Cu2AuGe in Pnma, 197Au Mössbauer spectrum / r2SCAN / quadrupole splitting ΔEQ of Au: 0.43 mm/s / Au-site Vzz: 4.02 ×10²¹ V/m² / gold electric field gradient (EFG) asymmetry parameter: 0.29
WFeRu2 in P4/mmm, no. 123 / r²SCAN + spin-orbit coupling / magnetic anisotropy energy density: -0.34 MJ/m³ / E_MCA: -0.12 meV per magnetic atom
CrCo3Ni in P-1, no. 2 / r²SCAN + spin-orbit coupling / orbital contribution to the Cr magnetic moment with spins oriented along [0.61 1 −0.13]: -0.004 Bohr magnetons / orbital contribution to the Ni magnetic moment with spins oriented along [0.61 1 −0.13]: 0.034 Bohr magnetons / orbital contribution to the Cr magnetic moment with spins oriented along [1 0.49 0.69]: -0.004 Bohr magnetons / orbital contribution to the Ni magnetic moment with spins oriented along [1 0.49 0.69]: 0.032 Bohr magnetons
La8Au2Ga in C2/m, 197Au Mössbauer spectrum / r2SCAN / quadrupole splitting ΔEQ of Au: 2.03 mm/s / Au-site Vzz: 18.1 ×10²¹ V/m² / gold electric field gradient (EFG) asymmetry parameter: 0.58
In0.125Al0.1875Ga0.6875N/GaN heterojunction, pseudomorphic on GaN(10−10) / HSE06 + spin-orbit coupling (remark: this method failed a lab check: barrier for holes) / Ev(In0.125Al0.1875Ga0.6875N) - Ev(GaN): -0.028 eV
CaCoBN in P4/nmm, no. 129 / r²SCAN + spin-orbit coupling / orbital magnetic moment of boron with spins along c: -0.002 Bohr magnetons / local orbital moment on B for spin quantisation along the a axis: -0.001 Bohr magnetons
L21 Fe2TiSi, electrons / HSE06 + spin-orbit coupling / absolute Seebeck coefficient S(T = 600 K) at doping level N = 1e+18 cm⁻³: -769 μV/K / absolute Seebeck coefficient S(T = 600 K) at doping level N = 1e+19 cm⁻³: -572 μV/K / absolute Seebeck coefficient S(T = 600 K) at doping level N = 1e+20 cm⁻³: -382 μV/K / absolute Seebeck coefficient S(T = 600 K) at doping level N = 1e+21 cm⁻³: -229 μV/K
I-4 ZnAl2Se4(100) on top of Pm-3m CsPbF3(100) / r²SCAN+rVV10 with HSE06 band edges (remark: this method missed its lab check) / Ec(ZnAl2Se4) - Ec(CsPbF3): -2.51 eV
Zn3Sb4O6F6 in I-43m, holes / HSE06 + spin-orbit coupling / maximum power factor per unit relaxation time (PF/τ) at room temperature: 15 ×10¹⁰ W/(m K² s) / maximum power factor per unit relaxation time (PF/τ) at 600 K: 18 ×10¹⁰ W/(m K² s) / maximum power factor per unit relaxation time (PF/τ) at 900 K: 17 ×10¹⁰ W/(m K² s)
CrNi5 in P-62m, no. 189 / r²SCAN + spin-orbit coupling / orbital magnetic moment of chromium with spins along c: -0.008 Bohr magnetons / local orbital moment on Cr for spin quantisation along the a axis: 0.004 Bohr magnetons
NiPd3Cu2 in Cmmm, no. 65 / r2SCAN / mean Bader atomic volume of nickel: 10.7 Å3 / mean Bader atomic volume of palladium: 15.6 Å3 / mean Bader atomic volume of copper: 10.9 Å3
Zn5Se4S in P3m1, no. 156, holes / HSE06 + spin-orbit coupling / absolute Seebeck coefficient S(T = 600 K) at doping level N = 1e+18 cm⁻³: 518 μV/K / absolute Seebeck coefficient S(T = 600 K) at doping level N = 1e+19 cm⁻³: 326 μV/K / absolute Seebeck coefficient S(T = 600 K) at doping level N = 1e+20 cm⁻³: 176 μV/K / absolute Seebeck coefficient S(T = 600 K) at doping level N = 1e+21 cm⁻³: 75 μV/K
Cd4ZnS5 in R3m, no. 160, holes / HSE06 + spin-orbit coupling / maximum power factor divided by relaxation time at room temperature with a Seebeck coefficient magnitude of at least 100 μV/K: 8.0 ×10¹⁰ W/(m K² s)
Cu2IrO6 in Pnnm, no. 58 / r2SCAN / magnitude of e²qQ/h at the Ir site: 281 MHz / highest pure quadrupole resonance frequency of iridium: 142 MHz
MnGa2Se4 (manganese gallium selenide) in I-42m, no. 121 / r²SCAN + spin-orbit coupling / orbital magnetic moment of manganese with spins along c: 0.010 Bohr magnetons / local orbital moment on Mn for spin quantisation along the a axis: 0.014 Bohr magnetons
Ba2ScO3F in I4mm, no. 107, Ba-on-Sc antisite defect (Ba_Sc), defect formation energy minimized over growth conditions / r²SCAN with HSE06 band edges (remark: further charges may be stable) / formation energy (EF = Eg/2): 2.07 eV